Computed values

Within MS2, Ga2BP2As (space group I-4m2) is found to have a hole eff. mass (directional harmonic avg.) of 0.237 m_0.

Within AM05, LiYBaTe3 (space group Cmcm) is found to have a hole eff. mass (directional harmonic avg.) of 0.357 m_0.

C8H4N2S2 (space group P21/c) (at 6 GPa) was studied in DFT-LDA, where its hole eff. mass (directional harmonic avg.) equals 1.621 m_0.

Within r²SCAN+rVV10, SiCl3 (space group R-3) is found to have a hole eff. mass (directional harmonic avg.) of 2.512 m_0.

Within AK13, Nb2O5 (space group P-1) (P = 8 GPa) is found to have a hole eff. mass (directional harmonic avg.) of 1.279 m_0.

Within r2SCAN meta-GGA, Bi2MgO4 (space group C2/m) (P = 1.5 GPa) is found to have a hole eff. mass (directional harmonic avg.) of 0.916 m_0.

Within SG4, ZrLiCsF6 (space group P312) ((0001)-plane biaxial strain: +1.5%) is found to have a hole eff. mass (directional harmonic avg.) of 2.952 m_0.

Within DFT-LDA, ordered Rb0.5K0.5CO (space group Cmcm) (uniaxially strained by +3% along [010]) (remark: doubtful) is found to have a hole eff. mass (directional harmonic avg.) of 2.696 m_0.